Simulation summary

When the reaction CrO(OH)(g) → Cr(OH)(g) + O(g) is calculated with PBE0-D3(BJ)//ωB97X-D3(BJ) (remark: not checked against measurements), the BDE at 0 K is 5.04 eV.

When bond scission in a free Fe(CO)4 molecule to form Fe(CO)3 and CO is calculated with r²SCAN-D4//ωB97X-D3(BJ) (remark: not checked against measurements; a ground state's spin is unsure), the BDE at 0 K is 1.67 eV.

When the gas-phase dissociation GeH3(SiH3) → GeH3 + SiH3 is calculated with ωB97M-V//ωB97X-D3(BJ) (remark: not checked against measurements), the BDE at 0 K is 3.11 eV.

We ran r²SCAN-D4//ωB97X-D3(BJ) on the reaction MoBr(CO)2(g) → Mo(CO)2(g) + Br(g) (remark: not checked against measurements; a ground state's spin is unsure) and found that its BDE at 0 K is 3.75 eV.

We ran ωB97M-V//ωB97X-D3(BJ) on the reaction SiCl2(NCO)(g) → SiCl(NCO)(g) + Cl(g) (remark: not checked against measurements) and found that its BDE at 0 K is 2.75 eV.

We ran B2GP-PLYP-D3(BJ)//ωB97X-D3(BJ) on the gas-phase dissociation AlCl2(OMe) → AlCl(OMe) + Cl (remark: not checked against measurements) and found that its BDE at 0 K is 4.96 eV.

We ran B2GP-PLYP-D3(BJ)//ωB97X-D3(BJ) on the reaction TeOF(g) → TeF(g) + O(g) (remark: not checked against measurements) and found that its BDE at 0 K is 3.85 eV.

We ran ωB97M-V//ωB97X-D3(BJ) on the reaction TiCl3(NH3)(g) → TiCl2(NH3)(g) + Cl(g) (remark: not checked against measurements) and found that its BDE at 0 K is 4.41 eV.

We ran PBE0-D3(BJ)//ωB97X-D3(BJ) on the gas-phase dissociation Co(tBu-dad) → Co + tBu-dad (tBu-dad: 1,4-di-tert-butyl-1,4-diazabutadiene) (remark: not checked against measurements; a ground state's spin is unsure) and found that its BDE at 0 K is 2.10 eV.

When the reaction AsF2Cl(g) → AsF2(g) + Cl(g) is calculated with ωB97M-V//ωB97X-D3(BJ) (remark: not checked against measurements), the BDE at 0 K is 3.47 eV.

We ran ωB97M-V//ωB97X-D3(BJ) on the gas-phase dissociation Si(OMe)2(OiPr) → Si(OMe)2 + OiPr (remark: not checked against measurements) and found that its BDE at 0 K is 2.70 eV.

We ran r²SCAN-D4//ωB97X-D3(BJ) on the gas-phase dissociation WOCl4(SMe2) → WOCl3(SMe2) + Cl (remark: not checked against measurements) and found that its BDE at 0 K is 2.60 eV.

We ran PBE0-D3(BJ)//ωB97X-D3(BJ) on the reaction SiOF2(g) → SiOF(g) + F(g) (remark: not checked against measurements) and found that its BDE at 0 K is 5.96 eV.

When the gas-phase dissociation InH(OiPr) → In(OiPr) + H is calculated with ωB97M-V//ωB97X-D3(BJ) (remark: not checked against measurements), the BDE at 0 K is 0.91 eV.

We ran PBE0-D3(BJ)//ωB97X-D3(BJ) on the gas-phase dissociation Rh(acac)(C4H6) → Rh(acac) + 1,3-C4H6 (acac: acetylacetonato, ligand: butadiene) (remark: not checked against measurements; a ground state's spin is unsure) and found that its BDE at 0 K is 3.11 eV.

When the gas-phase dissociation TeMeCl → TeMe + Cl is calculated with PBE0-D3(BJ)//ωB97X-D3(BJ) (remark: not checked against measurements), the BDE at 0 K is 2.65 eV.

We ran r²SCAN-D4//ωB97X-D3(BJ) on the gas-phase dissociation SiMe2(OH)2 → SiMe2(OH) + OH (remark: not checked against measurements) and found that its BDE at 0 K is 5.50 eV.

We ran B2GP-PLYP-D3(BJ)//ωB97X-D3(BJ) on the gas-phase dissociation Ru(allyl)I(CO)3 → Ru(allyl)(CO)3 + I (remark: not checked against measurements) and found that its BDE at 0 K is 2.54 eV.

When the gas-phase dissociation SiMe2Et → SiMe2 + C2H5 is calculated with PBE0-D3(BJ)//ωB97X-D3(BJ) (remark: not checked against measurements), the BDE at 0 K is 2.63 eV.

We ran B2GP-PLYP-D3(BJ)//ωB97X-D3(BJ) on the gas-phase dissociation Si(NMe2)3(OEt) → Si(NMe2)2(OEt) + NMe2 (remark: not checked against measurements) and found that its BDE at 0 K is 4.27 eV.

When the gas-phase dissociation tBuOH → OtBu + H (parent molecule: tert-butanol) is calculated with B2GP-PLYP-D3(BJ)//ωB97X-D3(BJ) (remark: not checked against measurements), the BDE at 0 K is 4.42 eV.

We ran CCSD(T)//ωB97X-D3(BJ) on the reaction GeH2F(g) → GeHF(g) + H(g) (remark: not checked against measurements) and found that its BDE at 0 K is 1.84 eV.

When the reaction FeCl(g) → Fe(g) + Cl(g) is calculated with B2GP-PLYP-D3(BJ)//ωB97X-D3(BJ) (remark: not checked against measurements; a ground state's spin is unsure), the BDE at 0 K is 3.39 eV.

We ran ωB97M-V//ωB97X-D3(BJ) on the gas-phase dissociation GaMe3(NHMe2) → GaMe2(NHMe2) + CH3 (remark: not checked against measurements) and found that its BDE at 0 K is 3.38 eV.